[MS-PBEl] Ba6Mo2N6O (space group R-3): average electron effective mass = 1.31 m0
[SCAN+rVV10] wakefieldite (VYO4), (100) plane strained biaxially by +2%, remaining dimensions unchanged: average electron effective mass = 1.18 m0
[SG4] monoclinic C8H20Cl4Se2Sn (space group No. 14), pressure: 0.5 GPa: average electron effective mass = 1.74 m0
[hybrid DFT (HSE06)] monoclinic Mg2BaSi2O7 (space group No. 15), uniaxial strain ε = -2% along [100]: average electron effective mass = 0.42 m0
[DFT-PBEsol] monoclinic Mg2Pb3S5 (space group No. 12): average electron effective mass = 0.24 m0
[DFT (r2SCAN)] rhombohedral PbSrCl6 (space group No. 148): average electron effective mass = 1.04 m0
[DFT (r2SCAN)] rhombohedral ordered Lu2Si1.5Ge0.5O7 (space group No. 166): average electron effective mass = 0.55 m0
[DFT (r2SCAN)] hexagonal AgHF2 (space group No. 194), (0001) plane strained biaxially by +2.4%, remaining dimensions unchanged: average electron effective mass = 0.58 m0